Computed values

According to PBEsol, half-Heusler ScNiSb (remark: doubtful: the gap is so narrow that the bands may be inverted) has a conduction-band effective mass of 0.80 m_e.